{"compound": "MgHg2Zn3Te6", "space_group": "P3m1", "method": "vdW-DF3-opt1", "remark": "doubtful: the gap is so narrow that the bands may be inverted", "m_e* [m_0]": 0.03}
{"compound": "tetragonal Al3 N3 O4 Si2", "space_group": "I-4m2", "method": "MACE-MPA-0 (machine-learned potential)", "lowest optical-branch frequency at the BZ center (negative for an imaginary mode) [cm-1]": -260.4}
{"compound": "CaAl2C2", "space_group": "P-3m1", "system": "-2.4% biaxial strain in the (0001) plane", "method": "PBE0", "theoretical band-gap energy [eV]": 2.27}
{"compound": "HfGa2", "space_group": "P6/mmm", "method": "HISS", "theoretical band-gap energy [eV]": 0.00}
{"compound": "tetragonal ordered Si0.5Ge0.5S2", "space_group": "I4_1/a", "method": "r2SCAN+rVV10", "remark": "doubtful: it includes the strain energy of another functional's geometry", "E_f [eV per atom]": -0.61}
{"compound": "rhombohedral lithium tantalum selenide LiTaSe3", "space_group": "R3c", "method": "r2SCAN+D3(BJ)-ATM", "hole effective mass m_h* harmonically averaged over directions [m_0]": 0.459}
{"compound": "tetragonal As1 B4 P1 Sb2", "space_group": "I-42m", "system": "+1.5% biaxial strain in the (001) plane", "method": "DFT (LDA)", "atomic volume [A^3/atom]": 15.2}
{"compound": "orthorhombic Be1 Br2 Cl2 Cu2", "space_group": "Fmm2", "method": "DFT-PBEsol", "atomic volume [A^3/atom]": 21.1}